Compound, Symmetry, Case, Theory, Remark, "Mean in-plane stress, positive in tension [GPa]"
Hf2Sn3S2Se8, P3m1, "+4.5% biaxial strain in the (0001) plane, other dimensions held", rev-vdW-DF2, -, 5.039
MnPt₂Al, "Cmmm, #65", +2% biaxial strain in the (010) plane, rVV10, not the ground state, 2.825
Au₆CuAl₂, "C2/m, #12", +2.4% biaxial strain in the (001) plane, DFT-r2SCAN, doubtful, 2.026
BaSrGa6AlIn, Imm2, "+2% biaxial strain in the (010) plane, other dimensions held", DFT-PBEsol, -, 2.217